{"formula": "SnGe2SiSeS7", "sg": "P1", "xc": "revPBE0", "volume [Å³ per atom]": 26.9}
{"formula": "Cu3NiRu2W2", "sg": "No. 69", "xc": "PET-OMat-S (machine-learned potential)", "formation energy [eV per atom]": 0.21}
{"formula": "CoGaMnPt(110) slab", "sg": "No. 216", "case": "6.3-Å-thick slab", "xc": "HSEsol", "remark": "doubtful: it includes the strain energy of another functional's geometry", "surface energy [J/m²]": 1.92}
{"formula": "hexagonal O3Pm2", "case": "neutral native oxygen interstitial, 30-atom supercell", "xc": "DFT (r2SCAN)", "largest shift of a host atom [Å]": 0.943}
{"formula": "Hf2Ni9As", "sg": "P4/mmm", "case": "Bi substituting for As, 1 in 4", "xc": "DFT (r2SCAN)", "substitution energy [eV]": 1.55}
{"formula": "RhSbTa6", "sg": "No. 115", "xc": "hybrid DFT (HSE06)", "calculated band gap [eV]": 0.00}
{"formula": "Ir2TaTi", "sg": "No. 123", "case": "neutral titanium vacancy, 32-atom supercell", "xc": "r2SCAN-L", "density of states within about 0.4 eV of the Fermi level [states/eV per atom]": 0.574}
{"formula": "HNZr(110) slab", "sg": "No. 216", "case": "5.3-Å-thick slab", "xc": "DFT (r2SCAN)", "ionization potential [eV]": 4.74}
{"formula": "F5MnRb2", "sg": "No. 123", "xc": "CHGNet 0.3.0 (machine-learned potential)", "remark": "not the ground state", "bulk modulus [GPa]": 23}
{"formula": "Ag8AuPt2(001) slab", "sg": "No. 12", "case": "18.3-Å-thick slab", "xc": "optB88-vdW", "density of states within about 0.2 eV of the Fermi level [states/eV per atom]": 0.318}
{"formula": "CoPt2Pd", "sg": "P4/mmm", "xc": "DFT (r2SCAN)", "volume [Å³ per atom]": 14.2}
{"formula": "HMgN", "sg": "No. 40", "case": "carbon-on-nitrogen substitution, 1 out of 16", "xc": "r2SCAN+D3(BJ)", "net spin moment of the cell [μB]": 1, "largest spin moment on one atom [μB]": 0.176}